compound; case; theory; remark; result
an isolated pair of neutral Zn and Nb atoms; lowest electronic state found, spin-unrestricted; scalar-relativistic MP2; unlike r2SCAN's; number of spin-up minus spin-down electrons with the atoms 1.4 Å apart 3
an isolated pair of neutral Mn and Tl atoms; lowest electronic state found, spin-unrestricted; scalar-relativistic r²SCAN; -; "number of spin-up minus spin-down electrons with the atoms 0.8 Å apart 0.00; number of spin-up minus spin-down electrons with the atoms 0.9 Å apart 0.00; number of spin-up minus spin-down electrons with the atoms 1.1 Å apart 4; number of spin-up minus spin-down electrons with the atoms 1.2 Å apart 6; number of spin-up minus spin-down electrons with the atoms 1.3 Å apart 6"
isolated neutral Ga–Bi atom pair; spin treatment: unrestricted, state: lowest found; scalar-relativistic r²SCAN; -; "number of spin-up minus spin-down electrons with the atoms 1.1 Å apart 0.00; number of spin-up minus spin-down electrons with the atoms 1.2 Å apart 0.00; number of spin-up minus spin-down electrons with the atoms 1.3 Å apart 0.00; number of spin-up minus spin-down electrons with the atoms 1.4 Å apart 0.00; number of spin-up minus spin-down electrons with the atoms 1.5 Å apart 0.00; number of spin-up minus spin-down electrons with the atoms 1.6 Å apart 0.00"
isolated neutral S–Sc atom pair; spin treatment: unrestricted, state: lowest found; scalar-relativistic Hartree-Fock; unlike r2SCAN's; "number of spin-up minus spin-down electrons with the atoms 0.2 Å apart 5; number of spin-up minus spin-down electrons with the atoms 0.4 Å apart 3; number of spin-up minus spin-down electrons with the atoms 0.45 Å apart 3; number of spin-up minus spin-down electrons with the atoms 0.5 Å apart 3; number of spin-up minus spin-down electrons with the atoms 0.8 Å apart 5; number of spin-up minus spin-down electrons with the atoms 1.1 Å apart 3"
isolated neutral Ne–Au atom pair; spin treatment: unrestricted, state: lowest found; scalar-relativistic r²SCAN; -; "number of spin-up minus spin-down electrons with the atoms 0.25 Å apart 1; number of spin-up minus spin-down electrons with the atoms 0.3 Å apart 1; number of spin-up minus spin-down electrons with the atoms 0.35 Å apart 1; number of spin-up minus spin-down electrons with the atoms 0.4 Å apart 1; number of spin-up minus spin-down electrons with the atoms 0.45 Å apart 1; number of spin-up minus spin-down electrons with the atoms 0.5 Å apart 1"
an isolated pair of neutral Be and Lu atoms; lowest electronic state found, spin-unrestricted; scalar-relativistic MP2; unlike r2SCAN's; "number of spin-up minus spin-down electrons with the atoms 0.3 Å apart 1; number of spin-up minus spin-down electrons with the atoms 0.35 Å apart 1"
isolated neutral Rb–Sr atom pair; spin treatment: unrestricted, state: lowest found; scalar-relativistic r²SCAN; spin-contaminated, so the true ground state's may differ; number of spin-up minus spin-down electrons with the atoms 1.3 Å apart 1
isolated neutral Ca–Sc atom pair; spin treatment: unrestricted, state: lowest found; scalar-relativistic r²SCAN; -; "number of spin-up minus spin-down electrons with the atoms 0.5 Å apart 1; number of spin-up minus spin-down electrons with the atoms 0.6 Å apart 1; number of spin-up minus spin-down electrons with the atoms 0.7 Å apart 1; number of spin-up minus spin-down electrons with the atoms 0.8 Å apart 3; number of spin-up minus spin-down electrons with the atoms 0.9 Å apart 3; number of spin-up minus spin-down electrons with the atoms 1 Å apart 5"